Calculated properties

[CCSD(T)//ωB97X-D3(BJ)] ionizing collision of an electron with a free CHClBrI molecule producing CHClBr + I⁺ + 2e: 0 K thermochemical threshold energy = 12.14 eV
[B2GP-PLYP-D3(BJ)//ωB97X-D3(BJ)] H⁻ + CHBrI⁺ ion-pair channel of gas-phase CH₂BrI under electron impact (remark: not checked against measurements): 0 K thermochemical threshold energy = 11.36 eV
[CCSD(T)//ωB97X-D3(BJ)] the gas-phase dissociative ionization e⁻ + IrF3Cl → IrF3 + Cl⁺ + 2 e⁻ (remark: not checked against measurements): 0 K thermochemical threshold energy = 15.73 eV
[r2SCAN-D4//ωB97X-D3(BJ)] dissociative electron attachment to gas-phase RuO₃F₂ yielding RuO₂F₂⁻ + O (remark: not checked against measurements): 0 K thermochemical threshold energy = -0.43 eV
[PBE0-D3(BJ)//ωB97X-D3(BJ)] electron-impact cracking of InH₂(NH₂) gas to InH(NH₂)⁺ + H + 2e⁻ (remark: not checked against measurements; a structure keeps a stray imaginary mode): 0 K thermochemical threshold energy = 9.56 eV
[B2GP-PLYP-D3(BJ)//ωB97X-D3(BJ)] electron-induced dipolar dissociation (DD) of an isolated Cu(PH₃) molecule into [PH₃]⁺ and Cu⁻ (remark: not checked against measurements): 0 K thermochemical threshold energy = 9.11 eV
[r2SCAN-D4//ωB97X-D3(BJ)] Br⁻ + AsH⁺ ion-pair channel of gas-phase AsHBr under electron impact (remark: not checked against measurements): 0 K thermochemical threshold energy = 9.18 eV
[r2SCAN-D4//ωB97X-D3(BJ)] the gas-phase dissociative ionization e⁻ + MoMeF2 → MoMeF⁺ + F + 2 e⁻ (remark: not checked against measurements): 0 K thermochemical threshold energy = 13.59 eV